DFT results

| formula | space group | theory | remark | highest optical phonon frequency at Γ [1/cm] |
|---|---|---|---|---|
| Zr2SiGeO8 | I-4m2 | GGA-PBEsol | without LO-TO splitting | 957 |